Calculated properties

## zinc-blende SiGe [F-43m], C on Si's site next to interstitial H, an ordered alloy
HSE06 results
remark: C_Si–H_i can rearrange into a lower defect; C_Si(0) can rearrange into a lower defect
association energy (positive = bound) for (C<sub>Si</sub>-H<sub>i</sub>)<sup>×</sup> formed from C<sub>Si</sub><sup>×</sup> + H<sub>i</sub><sup>×</sup>: 1.48 eV

## theta-Al<sub>2</sub>O<sub>3</sub>, N<sub>O</sub>-Ga<sub>Al</sub> complex
r2SCAN results
association energy (positive = bound) for (Ga<sub>Al</sub>-N<sub>O</sub>)<sup>•••</sup> formed from Ga<sub>Al</sub><sup>×</sup> + N<sub>O</sub><sup>•••</sup>: -0.51 eV
association energy (positive = bound) for (Ga<sub>Al</sub>-N<sub>O</sub>)<sup>•</sup> formed from Ga<sub>Al</sub><sup>×</sup> + N<sub>O</sub><sup>•</sup>: 0.29 eV
association energy (positive = bound) for (Ga<sub>Al</sub>-N<sub>O</sub>)<sup>×</sup> formed from Ga<sub>Al</sub><sup>×</sup> + N<sub>O</sub><sup>×</sup>: 0.27 eV
association energy (positive = bound) for (Ga<sub>Al</sub>-N<sub>O</sub>)′ formed from Ga<sub>Al</sub><sup>×</sup> + N<sub>O</sub>′: 0.32 eV